Formula & Space group & System & Theory & Remark & Result & experiment \\
\hline
ordered Sn$_{0.375}$Ge$_{0.5625}$Si$_{0.0625}$ & Cm & $\mathrm{Sn_{i}}^{×}$ defect, simulation box of 32 atoms & DFT (r2SCAN) & - & D(E) averaged from about 0.4 eV below to about 0.4 eV above E$_{F}$ 0.125 states/eV per atom & - \\
Ir$_{3}$RhCo$_{4}$Al$_{8}$ & P4/mmm & - & DFT (PBEsol) & - & computed energy gap 0.00 eV & - \\
CaCu$_{2}$O$_{3}$ & Pmmn & (100) face, thickness t = 8.1 Å & SG4 & doubtful: it includes the strain energy of another functional's geometry & E$_{surf}$ 0.58 J m⁻² & - \\
γ-Ba$_{4}$Ta$_{2}$O$_{9}$ & P6$_{3}$/m & $\mathrm{Ag_{Ta}}$ defect, sublattice concentration 1/4 & HISS & - & computed energy of the lowest unoccupied state relative to the highest occupied state 3.662 eV & - \\
BaCa2Mg & P4mm & (110) surface, 8.7 Å film & hybrid DFT (HSE06) & doubtful & D(E) averaged from about 0.2 eV below to about 0.2 eV above E$_{F}$ 1.076 states/eV per atom & - \\
Hg$_{3}$Mg$_{6}$SeS$_{5}$Te$_{3}$ & P31m & - & DFT (PBEsol) & - & average volume per atom 26.9 Å3/atom & - \\
AgIn5 & - & (110) film, about 9 Å thick, with Ga for the outermost In & vdW-DF2 & - & E$_{vac}$ − E$_{F}$ 4.29 eV & - \\
Mn2As2O7 & C2/m & (110) surface, 15.7 Å film & HSE12 & not the ground state & computed energy gap 3.74 eV & - \\
NiSe & P63/m & (0001) surface, 7.5 Å film & GAM & - & E$_{vac}$ − E$_{F}$ 4.59 eV & - \\
SrWGaO5 & C2/c & Nb substituting for W, 1 in 4 & hybrid DFT (HSE06) & - & D(E) averaged from about 0.4 eV below to about 0.4 eV above E$_{F}$ 0.185 states/eV per atom & - \\
Ag2SnBiTe4 & P2/m & Si substituting for Bi, 1 in 4 & hybrid DFT (HSE06) & - & substitution energy 1.12 eV & - \\
RhCo & P4/mmm & - & PET-OMat-S (machine-learned potential) & - & formation energy per atom 0.07 eV atom⁻¹ & - \\
In2GaP2Sb & I-4m2 & (100) surface, 10.5 Å film & PET-MAD-S 1.6+D3(BJ) (machine-learned potential) & - & E$_{surf}$ 0.69 J m⁻² & - \\
YIrSi & Pnma & (010) face, thickness t = 6.3 Å & HSEsol & - & D(E) averaged from about 0.2 eV below to about 0.2 eV above E$_{F}$ 0.427 states/eV per atom & - \\
Ge6Si5C3 & Cm & B substituting for C (next to 4 Ge), 1 in 6 & DFT-LDA & - & D(E) averaged from about 0.4 eV below to about 0.4 eV above E$_{F}$ 0.100 states/eV per atom & - \\
BeP2 & P21/c & (100) surface, 7.9 Å film & DFT (r2SCAN) & - & computed lowest direct bandgap 1.469 eV & - \\
Ti$_{3}$Ta$_{4}$NbC$_{4}$ & P3m1 & - & r2SCAN+SOC & - & D(E) averaged from about 0.4 eV below to about 0.4 eV above E$_{F}$ 0.592 states/eV per atom & - \\
Ba$_{6}$NO$_{3}$F$_{2}$ & C2/m & $\mathrm{V_{Ba}}^{×}$ defect (site 2 of 2), 36 atoms per supercell, pure elements as reference & r2SCAN+D4 & - & E$_{form}$ 0.83 eV & - \\
UGa$_{3}$ & Pm$\bar{3}$m & - & DFT (r2SCAN) & - & D(E) averaged from about 0.4 eV below to about 0.4 eV above E$_{F}$ 0.466 states/eV per atom; highest spin magnetic moment among all atomic sites 2.334 μ_B & ordered moment 0.9 μB (for U, magnetically ordered state) \\
ordered RhIn$_{0.2}$Al$_{0.8}$ & P4/mmm & $\mathrm{Tl_{Al}}$ defect (site 1 of 2), sublattice concentration 1/16 & r2SCAN+SOC & - & D(E) averaged from about 0.4 eV below to about 0.4 eV above E$_{F}$ 0.262 states/eV per atom & - \\
Pb$_{2}$Cd$_{2}$SnSe$_{5}$ & R$\bar{3}$m & (100) face, thickness t = 10.7 Å & DFT-LDA & - & CBM depth below vacuum 4.52 eV & - \\
Ti$_{6}$CuAl$_{5}$ & Cmmm & - & hybrid DFT (HSE06) & - & D(E) averaged from about 0.4 eV below to about 0.4 eV above E$_{F}$ 0.631 states/eV per atom & - \\
Mo$_{2}$Mn$_{2}$VCo & C2/m & - & SG4 & - & average volume per atom 12.3 Å3/atom & - \\
Au$_{2}$InSb & Pm & - & DFT (PBEsol) & doubtful: the cell and its end members may not have kept one structure & enthalpy of mixing ΔH$_{mix}$ from the P21/m end members AuSb and AuIn 12.33 meV atom⁻¹ & - \\
Cu2Ni3Ge2 & R-3m & - & DFT (r2SCAN) & - & D(E) averaged from about 0.4 eV below to about 0.4 eV above E$_{F}$ 0.437 states/eV per atom & - \\
Sr$_{2}$MgPoO$_{6}$ & C2/m & $\mathrm{Bi_{Po}}$ defect, sublattice concentration 1/4 & vdW-DF2 & - & computed largest gap near E$_{F}$ 1.287 eV; computed energy of the lowest unoccupied state relative to the highest occupied state 0.000 eV & - \\
Y2PtAs2 & - & (11-20) film, about 8 Å thick (on the ordered crystal's own axes) & DFT (r2SCAN) & - & valence band maximum below the vacuum level 3.94 eV & - \\
ZrCuAl & Imma & - & WC & - & D(E) averaged from about 0.4 eV below to about 0.4 eV above E$_{F}$ 0.953 states/eV per atom & - \\
Cd$_{3}$Zn$_{4}$Te$_{7}$ & P1 & $\mathrm{As_{Te}}$ defect (site 3 of 7), sublattice concentration 1/14 & hybrid DFT (HSE06) & - & computed largest gap near E$_{F}$ 1.549 eV; computed energy of the lowest unoccupied state relative to the highest occupied state 0.000 eV & - \\
Mg3Rh2NiIn3 & P-62m & (10-10) surface, 19.6 Å film & GAM & doubtful: it includes the strain energy of another functional's geometry & E$_{surf}$ 1.29 J m⁻² & - \\
CaTlSbCl6 & P312 & (11-20) surface, 10.5 Å film & DFT (PBEsol) & - & computed lowest direct bandgap 2.901 eV & - \\
V$_{3}$Cr$_{5}$ & P4/mmm & - & LDA+U & - & D(E) averaged from about 0.4 eV below to about 0.4 eV above E$_{F}$ 0.724 states/eV per atom & - \\